{"compound": "LiAgIn4Se6I2", "space_group": "P1", "method": "PBEsol+D3(BJ)", "remark": "doubtful: it includes the strain energy of another functional's geometry", "energy of mixing ΔE_mix (reference states: AgIn2Se3I and LiIn2Se3I, both in space group Cm) [meV atom⁻¹]": -0.246}